DFT results

According to HSE06-D3(BJ)//r2SCAN+rVV10, the etch step (*NH)SiF2(CH3) + HF(g) + NH3(g) → *NH2 + NH3(g) + SiF3(CH3)(g) (HF breaking the last Si-N back bond, with NH3 as the proton's relay) on α-cristobalite SiO$_2$(101) slab terminated by 4.9 single Si–OH groups per nm² of surface (periodic slab with a lateral area of 1.63 nm²) (remark: r2SCAN+rVV10 missed its lab check on barriers; a lower path may exist; a proton is already shared or passed in the adsorbed state) has an activation barrier relative to the adsorbed reactants of 0.64 eV.